AlN(10-10), with one NH2 on each top Al and one H on each top N, band of the antisymmetric Al-N stretch of NH bonded to three Al (one mode per cell) at the reacting site after the step N-H* + HfCl4 → N-HfCl3* + HCl, 0.9 nm² cell; r2SCAN+rVV10 (remark: the product may have lower forms); average length of the bonds undergoing the stretching vibration: 1.880 angstrom
bixbyite yttrium sesquioxide, defect pair of F replacing O and interstitial H, charge -1, spin 1/2, about C1 symmetry, nucleus: Y with 6 O at 2.25 to 2.37 Å, 3.74 Å from the atom with the most spin; r2SCAN on HSE06 geometries; Voronoi spin population of the atom: 0.126 electrons
dissociation step *IrCl(CO)<sub>3</sub> → *IrCl(CO)<sub>2</sub> + *CO on Al/Ir(111) with 11.6 Al atoms per nm² already on the surface, A = 1.03 nm²; harmonic transition-state theory on r2SCAN+rVV10//rev-vdW-DF2 (remark: the same calculation in rev-vdW-DF2 missed its lab check on clean surfaces' barriers; the search may have missed a lower arrangement of the layer; the path may rise further; only an estimate, as no saddle converged; may be too fast, as any rise to the separated fragments isn't counted; further bonds break past the saddle); log10 of the reactive sticking coefficient at 300 °C: -4.5
LiNbO3-type lithium metatantalate, Gd replacing Ta; DD-RSH-CAM (remark: 4f levels left out); trap level E<sub>t</sub> − E<sub>v</sub> (+4/+3): 1.30 eV; trap depth E<sub>c</sub> − E<sub>t</sub> (+4/+3): 5.24 eV; trap level E<sub>t</sub> − E<sub>v</sub> (+3/+2): 1.94 eV; trap depth E<sub>c</sub> − E<sub>t</sub> (+3/+2): 4.60 eV; trap level E<sub>t</sub> − E<sub>v</sub> (+2/-2): 2.16 eV; trap depth E<sub>c</sub> − E<sub>t</sub> (+2/-2): 4.38 eV
wet-etch step in which aqueous F⁻ breaks the Hf-O bond of the HfO<sub>2</sub> cluster model HfF<sub>3</sub>-OHf(OH)<sub>3</sub>, 3 additional explicit H₂O, etchant at 1 mol L⁻¹, path starting with binding of the new group at the metal center; PBE0-D3(BJ)/SMD//B3LYP-D4 (remark: this method missed its lab check; the change with temperature is unreliable; the metal has fewer neighbors than in many solids, so may react far more easily than its film; the metal may hold too few waters; ωB97M-V's barriers on metals are below measured ones; forms with a further bridge, which can be much lower, were left out); log10 of the Eyring rate constant per bond (s⁻¹) at 80 °C and 1 M etchant: 3.1
alpha-TeO2 (P41212), Ba on Te's site, with the pure elements as reservoirs; HSE06 (remark: not checked against measurements); defect formation enthalpy with the Fermi energy at midgap: -4.18 eV; favoured charge state with the Fermi energy at the middle of the band gap: -2 e; ΔE<sub>f</sub>(q = 0) with the Fermi energy at the VBM: -2.59 eV; ΔE<sub>f</sub>(q = -2) with the Fermi energy at the VBM: 0.02 eV
titanium monosilicide (TiSi) (Pnma, orthorhombic), interstitial Sb diffusion, axes b < c < a; r2SCAN (remark: not checked against measurements); diffusion barrier along [100]: 2.27 eV; activation energy for migration in three dimensions: 3.06 eV; dissolution energy of Sb at the rate-limiting saddle point (reference: bulk antimony): 8.21 eV; true interstitial energy above the ground-state configuration on a host lattice site: 2.42 eV; interstitial migration energy E<sub>m</sub> along a path that never takes a substitutional site: 0.65 eV
H abstraction from adsorbed AlH2Cp, giving adsorbed AlHCp and adsorbed H, on Al/Ru-terminated RuAl(110); optB88-vdW//rev-vdW-DF2 (remark: the same calculation in rev-vdW-DF2 missed its lab check; the top lies below the separated reactants or products); transition-state energy relative to the gas-phase reactant: -3.98 eV